Simulation summary

When the (10-10) surface plane of NiPd<sub>5</sub> (R32) (thickness t = 8.1 Å) is calculated with HSE06, the calculated E<sub>g</sub> is 0.00 eV.

When Cd<sub>6</sub>S<sub>5</sub>Se (Cm) is calculated with B3LYP, the calculated E<sub>g</sub> is 1.97 eV.